First-principles data

DFT-r2SCAN predicts that Ga₅PtRu₄ (P4/mmm) has a Re(ε) at 633 nm of 3.0 and a dielectric loss factor ε″ at 633 nm wavelength of 9.0. DFT-r2SCAN gives ZrRh5Zn2 (I4/mmm) a Re(ε) at 633 nm of -2.3 and a dielectric loss factor ε″ at 633 nm wavelength of 36.